At the DFT (r2SCAN) level, EuBeSi (space group I41md) shows a density ρ of 5.42 g/cm3, an atomization energy per atom of 3.95 eV per atom and a DOS(E_F) of 0.90 per eV per atom. In experiments on LuSBr (Pmmn), the density is 5.67 g/cm³ (FeOCl type, X-ray density). At the DFT-PBE level, LuSBr (space group Pmmn) shows a density ρ of 4.84 g/cm3, an E_compound − E_competing phases of -19 meV per atom and an atomization energy per atom of 4.84 eV per atom. At the r2SCAN+U level, Li2MnSiO4 (space group I-42m) shows a density ρ of 3.21 g/cm3 and an E_compound − E_competing phases of 17 meV per atom. At the r2SCAN+rVV10 level, RbBO2 (space group Cmc21) shows a density ρ of 3.41 g/cm3, an E_compound − E_competing phases of 47 meV per atom and an atomization energy per atom of 5.64 eV per atom. Experimentally, V2O5 (rhombic, Pmmn) has a density of 3.357 g/cm³ (291 K). At the r2SCAN+U level, V2O5 (space group C2/m) shows a density ρ of 3.30 g/cm3 and an E_compound − E_competing phases of 43 meV per atom. At the DFT-PBE level, ZrTaAsS (space group P3m1) shows a density ρ of 8.89 g/cm3, an E_compound − E_competing phases of 64 meV per atom, an atomization energy per atom of 6.13 eV per atom and a DOS(E_F) of 0.11 per eV per atom. Measurements on BeS (F-43m) find a density of 2.36 g/cm³ (ZnS type) and a cohesive energy of 824 kJ/mol (heats of formation). At the DFT-PBE level, zinc-blende BeS shows a density ρ of 2.35 g/cm3, an E_compound − E_competing phases of -1071 meV per atom and an atomization energy per atom of 4.47 eV per atom. At the DFT (r2SCAN) level, CsReO3S (space group Pnma) shows a density ρ of 4.73 g/cm3, an E_compound − E_competing phases of 50 meV per atom and an atomization energy per atom of 5.00 eV per atom. According to DFT-PBEsol, K3Ni6Ge2P4 (space group Cm) has a density ρ of 4.26 g/cm3 and a DOS(E_F) of 0.32 per eV per atom. At the r2SCAN+U level, Ca4FeO5 (space group Cm) shows a density ρ of 3.65 g/cm3. In experiments on Cs2ZrO3 (Cmcm), the density is 5.2 g/cm³ (orthorhombic, theoretical (X-ray) density). At the DFT-PBE level, Cs2ZrO3 (space group Cmcm) shows a density ρ of 5.01 g/cm3, an E_compound − E_competing phases of -71 meV per atom and an atomization energy per atom of 5.26 eV per atom. At the r2SCAN+rVV10 level, Cs3Cu2Br5 (space group Cmcm) shows a density ρ of 4.34 g/cm3, an E_compound − E_competing phases of 21 meV per atom and an atomization energy per atom of 3.17 eV per atom. At the DFT (r2SCAN) level, LaCrSiN (space group P4/nmm) shows a density ρ of 5.74 g/cm3, an atomization energy per atom of 5.14 eV per atom and a DOS(E_F) of 0.31 per eV per atom. At the DFT (r2SCAN) level, NaTaWH6 (space group F-43m) shows a density ρ of 9.02 g/cm3, an E_compound − E_competing phases of 173 meV per atom and an atomization energy per atom of 3.44 eV per atom. At the DFT (r2SCAN) level, CaY2I6 (space group C2/m) shows a density ρ of 4.52 g/cm3, an E_compound − E_competing phases of 25 meV per atom and an atomization energy per atom of 3.57 eV per atom. According to r2SCAN+D4, RhO(OH) (space group Pmn21) has a density ρ of 6.91 g/cm3.